{"formula": "the reaction HCOOH* → CHOH* + O* on Rh(211) precovered with 1.7 (Cp) per nm²", "case": "1.78 nm² cell", "xc": "rev-vdW-DF2", "remark": "the barrier may be too high, as the path starts above the reactants' lowest state; the search may have missed a lower arrangement of the layer", "d_TS(O-C), breaking bond [Å]": 1.99, "ν_imag of the transition state (magnitude, slab frozen) [cm⁻¹]": 358, "Q_ads^TS (Bader, net) [e]": -0.66, "ΔE_ZPE‡ for the forward reaction [eV]": -0.05}